Computed values

With PBEsol, we obtain for AsC4HfNb2Ti2 [P63/mmc] a calculated band gap of 0.0 eV. With r²SCANh, we obtain for Ag15AtB16O32 [P1] a calculated band gap of 2.5 eV. Calculations on FIrO15Pt7 [Pm] with B3LYP yield a calculated band gap of 1.2 eV. With HSE06, we obtain for Mo2Nb2O11 [P-1] a calculated band gap of 3.0 eV. With r2SCAN, we obtain for Ge7Ru13Ti8 [Cm] a calculated band gap of 0.0 eV. Calculations on NaIr2Si2 [I4/mmm] with r2SCAN yield a calculated band gap of 0.0 eV. Calculations on Ge2La6S14Sn [P3] with HSE06 yield a calculated band gap of 1.5 eV. Calculations on B4Be2La3 [P-3m1] with r²SCAN+rVV10 yield a calculated band gap of 0.0 eV. Calculations on Y2Mn3Te3O18 [P321] with HSE06 yield a calculated band gap of 4.0 eV. Calculations on HfMgN2 [I41/amd] with HSE06 yield a calculated band gap of 1.8 eV. Calculations on boron phosphide (BP) [P63mc] with r2SCAN yield a calculated band gap of 1.5 eV. Experiment gives BP (F-43m) a band gap of 2.0 eV (298 K). With HSE06+D3, we obtain for Hg2InGa2AlS8 [C2] a calculated band gap of 2.7 eV. With r2SCAN, we obtain for Ge4InN7Pb [P31c] a calculated band gap of 2.0 eV. With HSE06, we obtain for InK9N60Rb10 [P1] a calculated band gap of 4.5 eV. Calculations on Cu4ScTh [F-43m] with r2SCAN yield a calculated band gap of 0.0 eV. With r2SCAN, we obtain for Zr5RuN3 [P4/mmm] a calculated band gap of 0.0 eV.